r2SCAN predicts that GaAgTi₄C₂ [P6₃/mmc] has an electrons per atom (filled shells, Ti 3d) of 2.8, a band centre from the Fermi level (filled shells, Ti 3d) of -2.24 eV, an electrons per atom (filled shells, Ag 4d) of 9.8, a band centre from the Fermi level (filled shells, Ag 4d) of -4.79 eV, an electrons per atom (filled shells, Ga 4s) of 1.2 and a band centre from the Fermi level (filled shells, Ga 4s) of -5.84 eV.
r2SCAN + SOC predicts that Rb₂SiAs₂ [Ibam] has a valence spin splitting of 0.00 meV, a valence spin splitting coefficient α of 0.00 eV Å, a conduction spin splitting of 0.00 meV and a conduction spin splitting coefficient α of 0.00 eV Å.
r2SCAN gives Sc3InO [Cmcm] an interband ε2 (0.5 eV) of 27, an interband ε2 (0.75 eV) of 24, an interband ε2 (1 eV) of 23, an interband ε2 (1.25 eV) of 21, an interband ε2 (1.5 eV) of 22 and an interband ε2 (2 eV) of 20.
r2SCAN predicts that Sn₂CoMg₂ [C2/c] has a quadrupole coupling size (Co) of 42.1 MHz, a highest NQR line (Co) of 8.49 MHz, a field gradient Vzz (Sn) of 20.5 ×10²¹ V/m² and a field gradient's asymmetry (Sn) of 0.94.
r2SCAN shifted to the HSE06 gap gives MgBaF₆ [C2/m] a refractive index at 589 nm (at 41° from a) of 1.43, a refractive index at 589 nm (along b) of 1.53 and a refractive index at 589 nm (at 34° from c) of 2.32.
r2SCAN gives PtHf₄Ge [P4/mcc] a mean Bader charge (Hf) of 0.92 e, a mean Bader charge (Pt) of -2.03 e and a mean Bader charge (Ge) of -1.66 e.
r2SCAN gives Ca3Ni4Ga2 [C2/m] (remark: metallic, and in good metals electrons carry most of the heat) a bulk over shear modulus of 2.40, a longitudinal sound speed of 4.75 km/s, a transverse sound speed of 2.46 km/s, a mean sound speed of 2.75 km/s, a Debye temperature of 310 K and a minimum lattice thermal conductivity of 0.77 W/(m K).
r2SCAN gives Mn₅Si₂ [P4₁2₁2] a bulk modulus of 93 GPa.
r2SCAN gives SrAu3 [Pnma] a volume of 23.0 Å³/atom.
r2SCAN gives SnRh₂Ca₂ [C2/c] a states at Fermi level with spin-orbit coupling of 0.41 per eV per atom.
r2SCAN+U gives Cu2CoB2O6 [P21/c] an electrons per atom (filled shells, Cu 3d) of 9.2, a band centre from the valence band top (filled shells, Cu 3d) of -3.71 eV, an electrons per atom (filled shells, Co 3d) of 7.2, a band centre from the valence band top (filled shells, Co 3d) of -2.47 eV, an electrons per atom (filled shells, B 2p) of 1.1 and a band centre from the valence band top (filled shells, B 2p) of -5.98 eV.
r2SCAN predicts that Pt₅IrRh₆ [Immm] has a permittivity at 633 nm (ε1) of -31 and a permittivity at 633 nm (ε2) of 28.